Calculated properties

Compound & Space group & Theory & Resistivity times mean free path, ρλ (mean over directions) [10⁻¹⁶ Ω m²] & Resistivity times mean free path, ρλ (in the basal plane) [10⁻¹⁶ Ω m²] & Resistivity times mean free path, ρλ (along c) [10⁻¹⁶ Ω m²] & Poisson's ratio (Hill average) & Longitudinal speed of sound in a polycrystal [km/s] & Transverse speed of sound in a polycrystal [km/s] \\
\hline
ScZr₃ & P6̄m2, #187 & DFT-PBEsol & 18.32 & 16.11 & 25.24 & 0.293 & 4.939 & 2.674 \\